DFT results

## Ba₂P(101̄1) slab in R3̄m, slab thickness = 3.9 Å
PBEsol results
WF: 2.5 eV

## WSi₂, (110)-cut slab, approximately 11 Å thick, with Nb on the outermost W sites
PBEsol results
WF: 3.8 eV

## Pt₃Pd₂(001) slab in C2/m, slab thickness = 8.7 Å
PBEsol results
WF: 5.0 eV

## YScAs₂(110) slab in P4/mmm, slab thickness = 11.2 Å
PBE+SOC results
WF: 4.1 eV

## epsilon-CoSi(001) slab, slab thickness = 6.6 Å
PBEsol results
WF: 4.6 eV
measured: CoSi (P213): work function = 4.87 eV (polycrystal)

## IrPtSi2, (100) film, about 7 Å thick (on the ordered crystal's own axes), with Co for the outermost Ir
optB88-vdW results
WF: 4.9 eV

## CoWP in Pnma, (010) surface, 7.4 Å film
PBEsol results
WF: 4.9 eV

## β-MoGe2 in I4/mmm, (110) surface, 11.8 Å film
PBEsol results
WF: 4.4 eV

## LiZn(110) slab in Pm3̄m, slab thickness = 17.2 Å
PBE results
WF: 3.4 eV

## LaCuSb₂(100) slab in P4/nmm, slab thickness = 8.7 Å
PBE+D3 results
WF: 3.7 eV

## YRh₂Ge₂(100) slab in I4/mmm, slab thickness = 4.1 Å
PBEsol results
WF: 4.4 eV

## WMoN2 in P-3m1, (10-10) surface, 4.9 Å film
PBEsol results
WF: 4.7 eV